Simulation summary

Q: What does r2SCAN+rVV10 give for a (110)-oriented surface of IrNi3 (P4/mmm) (5.5 Å film)?
A: The magnetization M is 0.82 μ_B/atom.

Q: What does r2SCAN meta-GGA give for InCuSb (F-43m)?
A: The unit-cell parameter a is 6.432 Å, the mass per unit volume is 7.491 g/cm^3, the average nearest-neighbor distance ⟨d_NN⟩ is 2.785 Å and the average distance between Sb and its 4 nearest neighbours is 2.785 Å.

Q: What does r2SCAN meta-GGA give for TiCrAl4Ga2 (P4/mmm)?
A: The near-Fermi-level density of states (DOS, window half-width ≈ 0.4 eV) is 0.341 states/eV per atom, the spin polarization around the Fermi energy is -15.68 % and the maximum site-projected spin moment is 2.619 μ_B.

Q: What does r2SCAN meta-GGA give for BaPtIn2 (Cmcm)?
A: The near-Fermi-level density of states (DOS, window half-width ≈ 0.2 eV) is 0.441 states/eV per atom.

Q: What does DFT-LDA give for a (010)-oriented surface of Ga2AlBAs4 (Cm) (7.7 Å film)?
A: The calculated E_g^dir is 1.140 eV.

Q: What does MACE-MPA-0 (machine-learned potential) give for the (10-10) surface of LuPdAl (P-62m) (12.4 Å film)?
A: The surface formation energy is 1.27 J/m².

Q: What does HISS give for the point defect Te_{Br} in Li4CuNBr2 (Immm) (1 in 10) (remark: doubtful: the cells may be in different spin or electronic states, so their differences needn't come from the stated change)?
A: The calculated max. energy gap near E_F is 1.817 eV, the calculated energy of the lowest unoccupied state relative to the highest occupied state is 1.067 eV and the maximum site-projected spin moment is 0.364 μ_B.

Q: What does rVV10 give for TiMo3S2Te6 (P3m1)?
A: The near-Fermi-level density of states (DOS, window half-width ≈ 0.4 eV) is 0.360 states/eV per atom.